DFT results

compound; symmetry; system; functional; remark; result
tetragonal (P42/nmc) ZrO2 with Ce on 37.5% of the cation sites; -; stress-free, one quasi-random Zr20Ce12O64 cell; r2SCAN+rVV10; not checked against measurements; mean optical dielectric constant 5.84
AlFI* on Al-terminated Al3Ti(110); -; -; rev-vdW-DF2; this method missed its lab check; formation energy taking Al(s), HF(g), HI(g) and H2(g) as the reference states -3.68 eV
melt-quenched amorphous InGaZnO4 (quench rate 270 K/ps); -; "In atom (with a share of the trapped electrons; neighbours O at 2.12, 2.19, 2.27, 2.34 and 2.37 Å; nearest metal Ga at 2.76 Å; 2.04 Å from the defect) at an O vacancy (charge 0; the missing O was bonded to 2 In and 1 Ga; nearest metals Ga at 1.1 Å, In at 2.0 Å, In at 3.0 Å, Zn at 3.2 Å and In at 3.6 Å)"; r2SCAN ΔSCF; "not checked against measurements; a learned potential made the glass; includes a lasting rearrangement of the glass"; In 3d core-level binding energy shift relative to the In average in the defect-free film -0.20 eV
amorphous Al2O3 with 7.2 OH per nm²; -; "reaction O-H* + MoO2Cl2 → O-MoO2Cl* + HCl at a full inhibitor layer of dichlorodimethylsilane (bound by SiMe2Cl2 + H* → SiC2H6Cl* + HCl; 3.6 per nm²), 1.11 nm² cell, gas at 10 Pa"; transition-state theory on optB88-vdW//r2SCAN+rVV10; "not checked against measurements; one patch of a glass that a learned potential made; the slab has a lower form; with estimated vibrations"; "log10 of the net turnover frequency in s⁻¹ at 250 °C, neglecting competing reactions -20.8; log10 of the net turnover frequency in s⁻¹ at 400 °C, neglecting competing reactions -16.2; log10 of the net turnover frequency in s⁻¹ at 550 °C, neglecting competing reactions -13.2"
NiAl; Pm-3m; Mn migration by the vacancy mechanism, on Ni's site, paired with a vacancy of Ni; RPBE on r2SCAN geometries; "not checked against measurements; an upper bound; activation energies built on it missed their lab check"; "migration energy for three-dimensional diffusion 2.44 eV; highest saddle-point energy for solute jumps, relative to the most stable solute–vacancy pair 1.88 eV"
B-tantalum pentoxide; -; carbon on the oxygen site, on the 8f site with 2 Ta neighbours at a mean 1.92 Å, with the pure elements as reservoirs; r2SCAN with HSE06 band edges; "an unsure finite-size correction; not checked against measurements"; "formation energy with the Fermi level at midgap 4.66 eV; ground-state defect charge for E_F − E_V = E_g/2 6 e"
gaseous GeCl3(NEtMe); -; name: trichloro(ethylmethylamino)germane; ωB97X-D3(BJ); -; zero-point vibrational energy (ZPVE) 3.165 eV
near-surface O migration away from the bulk at Al-terminated θ-CuAl2(001); -; 1.4 O atoms/nm², from its most stable site up to 2.15 Å deep to that on the surface; BEEF-vdW + harmonic transition-state theory on rescaled rev-vdW-DF2 geometries and vibrations; not checked against measurements; "log10 of the rate coefficient in 1/s at 200 °C 3.8; log10 of the rate coefficient in 1/s at 300 °C 5.4; log10 of the rate coefficient in 1/s at 400 °C 6.6"
α-quartz SiO2; P3221; vacancy of O next to a vacancy of Si, net spin 1 μB at charge -1 and 0 μB at charge -2; DFT (r2SCAN); "it has rearranged away from the named sites; such values missed their lab check"; "ΔE_rel at q = -1, initial geometry q = -2 1.07 eV; Huang–Rhys factor on the q = -1 potential energy surface, starting from the q = -2 structure 23; effective phonon energy ħΩ in charge state -1, along the -1/-2 configuration coordinate 35 meV; ΔE_rel at q = -2, initial geometry q = -1 1.35 eV; Huang–Rhys factor on the q = -2 potential energy surface, starting from the q = -1 structure 30; effective phonon energy ħΩ in charge state -2, along the -1/-2 configuration coordinate 37 meV"
a-In–Ga–Zn–O with cation ratio In:Ga:Zn = 3:1:2; -; "O atom (bonded to 2 In and 1 Ga; 2.95 Å from the defect) at an O vacancy holding one H (charge -1; as H on metal; the missing O was bonded to 4 In; nearest metals In at 1.9 Å, In at 2.0 Å, In at 2.3 Å, In at 2.3 Å and Ga at 3.5 Å)"; LAK on r2SCAN geometries; "such values missed their lab check; a learned potential made the glass; metals trap two of the electrons, and in HSE06 such forms are almost never as stable as charge +1"; ¹⁷O NMR quadrupolar coupling parameter C_Q 4.45 MHz
a-HfO2 with an OH site density of 6.7 sites/nm²; -; "reaction C11H19O2* + H* → Hthd at a full inhibitor layer of 2,2,6,6-tetramethyl-3,5-heptanedione (enol) (bound by Hthd + OH* → C11H19O2* + H2O; 1.7 per nm²), 1.19 nm² cell"; ωB97M-V//r2SCAN+rVV10; "r2SCAN+rVV10 missed its lab check on layers' densities and losses; one patch of a glass that a learned potential made"; "activation barrier 1.30 eV; energy change of reaction, with the products still adsorbed 1.03 eV; reaction energy with products at infinite separation 2.22 eV; ΔE_des (gaseous product) 1.19 eV"
a free-standing (201) film of 7 cation layers cut from antipolar orthorhombic (Pbca) Hf0.5Zr0.5O2; -; indexed on a 10.0 × 5.2 × 5.1 Å cell, Hf and Zr in alternate planes, bare; r2SCAN+rVV10; not checked against measurements; "⟨M–O⟩ bond length of 2-coordinated O at the higher-vacuum-level termination 2.05 Å; average net Bader charge of O with 2 cation neighbors at the face with the higher E_vac -1.32 e; ⟨M–O⟩ bond length of 3-coordinated O at the higher-vacuum-level termination 2.13 Å; average net Bader charge of O with 3 cation neighbors at the face with the higher E_vac -1.31 e"
an isolated pair of neutral V and Ba atoms; -; lowest electronic state found, relative to the separate atoms; scalar-relativistic ωB97M-V; not checked against measurements; "interaction energy at a separation of 1.3 Å 48.39 eV; interaction energy at a separation of 1.4 Å 32.02 eV; interaction energy at a separation of 1.5 Å 21.18 eV; interaction energy at a separation of 1.6 Å 13.93 eV; interaction energy at a separation of 1.8 Å 5.885 eV; interaction energy at a separation of 2 Å 2.257 eV"
the gas-phase dissociative ionization e⁻ + ZnH(OH) → Zn(OH)⁺ + H + 2 e⁻; -; -; ωB97M-V//ωB97X-D3(BJ); not checked against measurements; thermochemical reaction threshold ΔE(0 K) 12.14 eV
the reaction CH3CH2C* → CH3CHC* + H* on Ru(10-11); -; -; RPBE//rev-vdW-DF2; not checked against measurements; ΔE_rxn (species adsorbed separately) 0.15 eV
carbon (C); Fd-3m; palladium interstitial, with the pure elements as reservoirs; rev-vdW-DF2 with HSE06 band edges; "a lower state may be missing; not converged with the cell's size; not checked against measurements"; "formation energy with the Fermi level at midgap 21.21 eV; ground-state defect charge for E_F − E_V = E_g/2 0.00 e"